Within r2SCAN meta-GGA, NiSi (MnP-type), (110) twin boundary, Sb on Si site (solute at the most compressed Si site of the GB, 1 atom per 0.68 nm²) (remark: not checked against measurements) is found to have a ΔE_seg from a substitutional site in bulk NiSi (negative = attractive) of 0.16 eV.